* rhombohedral ordered CdS$_{0.8}$Se$_{0.2}$ (R3m): PW91 volume 26.3 Å^3/atom